According to DFT-PBEsol, ordered BaZr0.5Ti0.5O3 (space group P4/mmm, No. 123) (ε = +2% along [001], all other strain components zero) has an effective mass of electrons of 0.61 mₑ.

According to DFT-PBE, cubic AlAs (ε = +1.5% along [111], all other strain components zero) has an effective mass of electrons of 0.33 mₑ. Experiment gives unstrained AlAs (F-43m) an electron mass of 0.35 m_e (density-of-states, approximate).